Calculated properties

r2SCAN+rVV10 run on NpH2Cl8 (C2/m, monoclinic) finished: Nv at 300 K = 1.9e+20 per cm³, energy separation to the next valence band of the same spin = 0.07 eV, energy distance to the opposite-spin VBM = 0.02 eV
r2SCAN+U run on Mn2PbF8 (I-42m, tetragonal) finished: Nv at 300 K = 2.7e+20 per cm³, energy separation to the next valence band of the same spin = 0.66 eV, energy distance to the opposite-spin VBM = 1.35 eV